DFT results

monoclinic ordered Cd0.125Zn0.875Se0.125Te0.875 (Pm), neutral vacant Te site (VTe) (site 1 of 7), 32-atom simulation cell, with respect to the elemental phases by r²SCAN -> formation enthalpy 3.75 eV
orthorhombic Mn2Co3Al (Cmmm), (010) surface plane, 5.9 Å thick film by HSE06 -> density of states within about 0.2 eV of the Fermi energy 0.261 states/eV per atom, spin polarisation near the Fermi level 17.94 %, maximum site-projected spin moment 3.882 μB